formula & case & method & remark & result \\
\hline
initially bare Mo(100), then modified (added S: 1.3 per nm²) & recoil ejection of Mo from the surface, kick along the outward normal to the Mo atom, which has 9 Mo-Mo and 1 Mo-S bonds to the surface and lies 1.42 Å below the highest atom, 0.79 nm² cell at 0 K, one trajectory after a recoil of 7.485 eV & r²SCAN molecular dynamics & - & gain in potential energy (at 160.99 fs) 6.34 eV; gain in potential energy (at 207.7 fs) 6.49 eV \\
(100)-oriented TiN with 8.4 × 10¹⁴ hydrogen atoms/cm² added to its bare surface & recoil ejection of TiH from the surface, 8.8 eV recoil of TiH as a whole along the outward surface normal, with 4 Ti-N and 1 Ti-H bonds to the surface and Ti 2.78 Å below the highest atom, 0.71 nm² cell, 0 K, single trajectory & r²SCAN molecular dynamics & - & gain in potential energy (at 8.8 fs) 0.87 eV; gain in potential energy (at 19.1 fs) 2.44 eV; gain in potential energy (at 29.49 fs) 4.02 eV; gain in potential energy (at 42.99 fs) 5.52 eV; gain in potential energy (at 60.99 fs) 6.36 eV; gain in potential energy (at 81.99 fs) 7.09 eV \\
rearranged form of bare monoclinic HfO2(001), then modified (O replaced by 2 F: 0.9 per nm²) & recoil ejection of F from the surface, kick along the outward normal to the F atom, which has 2 F-Hf bonds to the surface and is outermost, 1.06 nm² cell at 0 K, one trajectory after a recoil of 8.717 eV & r²SCAN molecular dynamics & the fragment may still share charge with the slab where its flight was stopped & gain in potential energy (at 55.91 fs) 6.31 eV \\
β-Si3N4(0001) with 6.0 NH2 and 6.0 NH per nm², after adding 2.7 HCl per nm² & one impact of a neutral 25 eV Ar atom, incident along the normal, on a line that passes 1.67 Å from Cl 1.9 Å above the top and 1.51 Å from H 0.5 Å above the top, slab at 0 K, depths below the host's highest atom, negative above it & r²SCAN molecular dynamics & one trajectory, not a mean & gain in potential energy (at 1.2 fs) -0.01 eV; gain in potential energy (at 7.1 fs) 0.08 eV; gain in potential energy (at 13 fs) 0.66 eV; gain in potential energy (at 19 fs) 2.56 eV; gain in potential energy (at 25.2 fs) 4.09 eV; gain in potential energy (at 31.8 fs) 2.11 eV \\
MoS₂ monolayer with S partially exchanged for Cl (2.9 × 10¹⁴ cm⁻²) & recoil ejection of Mo from the surface, one trajectory following a 12.14 eV push of Mo directly away from the surface along its normal, 4 Mo-S and 2 Mo-Cl bonds holding it, 1.90 Å beneath the uppermost atom, 1.40 nm² cell at 0 K & r²SCAN molecular dynamics & - & gain in potential energy (at 10.57 fs) 2.35 eV; gain in potential energy (at 24.7 fs) 5.30 eV; gain in potential energy (at 45.03 fs) 6.11 eV; gain in potential energy (at 69.27 fs) 7.48 eV; gain in potential energy (at 94.61 fs) 7.49 eV; gain in potential energy (at 115.48 fs) 7.06 eV \\
alpha-cristobalite SiO₂ (101) (fluorine coverage: 4.9 atoms/nm²) & one impact of a neutral 25 eV Ar atom, incidence ⊥ surface, F 0.67 Å off the incident axis at height 0.9 Å, Si 1.21 Å off it at depth 0.6 Å, slab T = 0 K, depth from the top host atom (+ below, − above) & r²SCAN molecular dynamics & one trajectory, not a mean & gain in potential energy (at 54.7 fs) 11.12 eV; gain in potential energy (at 102.6 fs) 14.29 eV; gain in potential energy (at 122.7 fs) 13.24 eV; gain in potential energy (at 141.4 fs) 12.77 eV; gain in potential energy (at 177.4 fs) 11.10 eV; gain in potential energy (at 219.4 fs) 11.14 eV \\
Si₀.₅Ge₀.₅(100)-2×1 passivated with one chlorine atom per dimer atom & one impact of a neutral 25 eV Kr atom, normal incidence, aimed 0.1 Å from the highest Si atom, on a line passing 0.64 Å from an Cl 1.9 Å above the top and 0.10 Å from an Si at the top, slab at 0 K, depths below the host's highest atom, negative above it & r²SCAN molecular dynamics & one trajectory, not a mean & gain in potential energy (at 57.8 fs) 3.53 eV; gain in potential energy (at 76.2 fs) 7.23 eV; gain in potential energy (at 132.5 fs) 17.79 eV; gain in potential energy (at 216.5 fs) 16.29 eV; gain in potential energy (at 258.5 fs) 15.00 eV; gain in potential energy (at 336.5 fs) 13.96 eV \\
initially bare Ge(100), with buckled dimers (p(2×2)), then modified (added HCl: 3.1 per nm²) & recoil ejection of GeCl from the surface, kick along the outward normal to the group GeCl as a whole, which has 3 Ge-Ge bonds to the surface and whose Ge lies 2.03 Å below the highest atom, 1.28 nm² cell at 0 K, one trajectory after a recoil of 6.964 eV & r²SCAN molecular dynamics & - & gain in potential energy (at 161.39 fs) 5.20 eV; gain in potential energy (at 200.99 fs) 5.42 eV; gain in potential energy (at 247.19 fs) 5.49 eV \\
OH-terminated a-InGaZnO₄, reconstructed, then dosed with HCl at 3.4 nm⁻² & recoil ejection of Cl from the surface, outermost Cl coordinated to 1 Zn of the surface, one run after a 5.656 eV kick straight out along the normal, lateral cell area 1.16 nm², 0 K & r²SCAN molecular dynamics & the fragment may still share charge with the slab where its flight was stopped; a learned potential made the glass & gain in potential energy (at 89.8 fs) 3.79 eV \\
initially bare monoclinic ZrO2(-111), then modified (O replaced by 2 Br: 5.3 per nm²) & recoil ejection of ZrBr2 from the surface, kick along the outward normal to the group ZrBr2 as a whole, which has 2 Zr-O and 2 Zr-Br bonds to the surface and whose Zr lies 1.93 Å below the highest atom, 1.33 nm² cell at 0 K, one trajectory after a recoil of 12.04 eV & r²SCAN molecular dynamics & may be off, as the trajectory didn't conserve energy well & gain in potential energy (at 16.96 fs) 1.01 eV; gain in potential energy (at 34.95 fs) 2.15 eV; gain in potential energy (at 55.49 fs) 2.92 eV; gain in potential energy (at 79.11 fs) 4.08 eV; gain in potential energy (at 103.11 fs) 5.03 eV; gain in potential energy (at 132.22 fs) 5.42 eV \\
unsupported monolayer graphene & one impact of a neutral 25 eV Ar atom, incident along the normal, aimed at a point 0.1 Å from the highest C atom, on a line that passes 0.10 Å from C at the top and 1.36 Å from C at the top, slab at 0 K, depths below the host's highest atom, negative above it & r²SCAN molecular dynamics & one trajectory, not a mean & gain in potential energy (at 1.2 fs) -0.03 eV; gain in potential energy (at 7.1 fs) 0.19 eV; gain in potential energy (at 13.1 fs) 2.19 eV; gain in potential energy (at 19.8 fs) 9.42 eV; gain in potential energy (at 23.1 fs) 12.49 eV; gain in potential energy (at 33.3 fs) 14.22 eV \\
GaAs(100)-(2×2), ending in As-S pairs & recoil ejection of Ga from the surface, one trajectory following a 9.38 eV push of Ga directly away from the surface along its normal, 3 Ga-As and 1 Ga-S bonds holding it, 1.50 Å beneath the uppermost atom, 1.28 nm² cell at 0 K & r²SCAN molecular dynamics & - & gain in potential energy (at 94.31 fs) 4.44 eV; gain in potential energy (at 111.55 fs) 5.10 eV; gain in potential energy (at 130.16 fs) 5.70 eV; gain in potential energy (at 150.33 fs) 6.23 eV; gain in potential energy (at 172.22 fs) 6.68 eV; gain in potential energy (at 195.6 fs) 6.92 eV \\